Computed values

- N replacing O near the interface of an amorphous HfO$_{2}$ layer on amorphous InGaZn$_{4}$O$_{7}$, d$_{int}$ = 2.7 Å (in a-InGaZn$_{4}$O$_{7}$, from interface #1): HISS (remark: one site in one model; a metastable level in HSE06; the glass itself may hold the carrier; includes a wider rearrangement of the stack; the same calculation in HSE06 missed its lab check) E$_{t}$ − E$_{v}$ (+2/+1), a-InGaZn$_{4}$O$_{7}$ 2.83 eV
- an O vacancy near the interface of amorphous Al2O3 on amorphous InGaZn4O7, 3.0 Å into the amorphous Al2O3 from interface 2, at a site bonded to 3 Al: HISS (remark: one site in one model; a metastable level in HSE06; the same calculation in HSE06 missed its lab check) E$_{t}$ − E$_{v}$ (+1/0), a-InGaZn$_{4}$O$_{7}$ 3.20 eV